Task: estimate the PBEsol on HSE06 geometries result for aluminum replacing germanium in quartz-type GeO2 (charge 0, spin 1/2, about C1 symmetry, nucleus: Ge with 4 O at 1.72 to 1.82 Å, 1.82 Å from the atom with the most spin) (remark: HSE06, which gave the structure, may spread the hole too far; the isotropic part lacks core polarization).
Answer: isotropic ⁷³Ge hyperfine constant 11.5 MHz and ⁷³Ge axial hyperfine parameter b (defined by A∥ = a + 2b) 0.24 MHz

Task: estimate the PBEsol on HSE06 geometries result for a complex of germanium replacing gallium and lithium replacing gallium in GaN (charge 0, spin 1/2, about Cs symmetry, nucleus: Ge with 4 N at 1.83 to 1.89 Å, part of the defect, 5.12 Å from the atom with the most spin) (remark: the isotropic part lacks core polarization).
Answer: isotropic ⁷³Ge hyperfine constant 0.19 MHz and ⁷³Ge axial hyperfine parameter b (defined by A∥ = a + 2b) -0.10 MHz

Task: estimate the r²SCAN on HSE06 geometries result for mercury at a substitutional site in Ge (at the measured lattice, charge -1, spin 1/2, about Cs symmetry, nucleus: Ge with 3 Ge at 2.42 to 2.43 Å and 1 Hg at 2.50 Å, 4.13 Å from the atom with the most spin) (remark: probably depends on the cell's size; sensitive to the k-mesh; rough, as it's sensitive to the k-mesh; the isotropic part lacks core polarization).
Answer: isotropic ⁷³Ge hyperfine constant 3.95 MHz and ⁷³Ge axial hyperfine parameter b (defined by A∥ = a + 2b) -0.31 MHz

Task: estimate the r²SCAN on HSE06 geometries result for Ge on Y's site next to N on O's site in cubic Y2O3 (Ia-3) (charge -1, spin 1/2, on the Y site with 6 O at a mean 2.28 Å, about C1 symmetry, nucleus: Ge with 1 N at 1.82 Å and 2 O at 1.91 to 1.95 Å, part of the defect and with the most spin) (remark: this charge is never the stable one; the isotropic part lacks core polarization).
Answer: isotropic ⁷³Ge hyperfine constant -670 MHz and ⁷³Ge axial hyperfine parameter b (defined by A∥ = a + 2b) -18.1 MHz